Simulation summary

Nb4Mn6BeZn (space group P-3m1) by r2SCAN meta-GGA → largest atomic magnetic moment 2.93 Bohr magnetons, magnetization 0.00 T, abs(P(E_F)) 0.00 %, min(E_non-FM) − E_FM -208 meV per magnetic atom
MnRhO2(SeO3) (space group P1, no. 1) by r2SCAN+U+rVV10 → formation energy from the elements -1.22 eV atom⁻¹
LiAsF6 (space group R-3) by diffusion Monte Carlo on cohesion (with LDA's fixed nodes, against r2SCAN) → DMC correction to the cohesive energy 0.08 eV atom⁻¹
GeNb2O7 (space group P-1, no. 2) by r2SCAN+rVV10 → formation energy from the elements -2.59 eV atom⁻¹
Mo5O14Cl2 (space group Cm, no. 8) by r2SCAN meta-GGA → V/N 15.5 A^3/atom
GeMo2N4 (space group Aea2) by r2SCAN meta-GGA → ρ 6.63 g/cm3, crystal binding energy relative to isolated atoms 5.22 eV atom⁻¹
Y2FeMoO6 (space group P2_1/c, no. 14) by HSE06 hybrid DFT → calculated lowest direct bandgap 1.62 eV, ρ 5.96 g/cm3
CuO (space group C2/c, no. 15) by HSE06 hybrid DFT → average altermagnetic spin splitting (HSE06) 0.079 eV
tetragonal CuFe2O4 by r2SCAN+U → ρ 5.36 g/cm3, energy above the convex hull of competing phases 103 meV atom⁻¹, DOS at the Fermi level 0.05 per eV per atom [lab value: CuFe2O4 (phase not stated): density = 5.42 g/cm³ (X-ray density)]
CuMg3SbF5 (space group P2_1, no. 4) by r2SCAN+rVV10 → ρ 4.46 g/cm3, energy above the convex hull of competing phases 70 meV atom⁻¹, crystal binding energy relative to isolated atoms 4.56 eV atom⁻¹, DOS at the Fermi level 0.04 per eV per atom
Ti9Mo3Al4 (space group Pm-3m, no. 221) by r2SCAN meta-GGA → net magnetic moment μ 0.00 μB per atom
La2Zn3P4 (space group Pmc2_1, no. 26) by r2SCAN+rVV10 → V/N 20.4 A^3/atom
NaCaSb (space group F-43m, no. 216) by r2SCAN meta-GGA → relative energy of the ZrBeSi-type structure 11 meV atom⁻¹
NbMn2AlC2 (space group P6_3/mmc, no. 194) by r2SCAN meta-GGA → largest atomic magnetic moment 2.01 Bohr magnetons, magnetization 0.00 T, abs(P(E_F)) 0.00 %, min(E_non-FM) − E_FM -50 meV per magnetic atom
ZnAl2Si2 (space group Cmcm, no. 63) by r2SCAN meta-GGA → net magnetic moment μ 0.00 μB per atom
AlTe2I (space group I2_12_12_1, no. 24) by r2SCAN meta-GGA → ρ 4.21 g/cm3, energy above the convex hull of competing phases 152 meV atom⁻¹, crystal binding energy relative to isolated atoms 2.70 eV atom⁻¹